Simulation summary

B2 Ir1 [Pmmn], (100)-oriented surface, thickness t = 7.8 Å by HSE06 hybrid DFT (remark: doubtful: it includes the strain energy of another functional's geometry) -> surface formation energy 1.97 J/m2
NbW3Mo6 [P21/m], (010) surface, 6.7 Å film by r2SCAN meta-GGA -> surface formation energy 3.23 J/m2
F3 Fe1 Na1 [Pnma], (001)-oriented surface, thickness t = 8.1 Å by HSE06 hybrid DFT -> surface formation energy 0.45 J/m2
HfRhGe [P-62m], (10-10) surface, 5.7 Å film by r2SCAN meta-GGA -> surface formation energy 2.42 J/m2